Computed values

## K3NaIr8Zn4Ge8 (No. 99), element: Ge
r2SCAN, with a core hole results
average Ge 3d5/2 binding energy (core-hole method): 28.93 eV
ΔE_B of Ge 3d5/2 (max − min over sites): 0.33 eV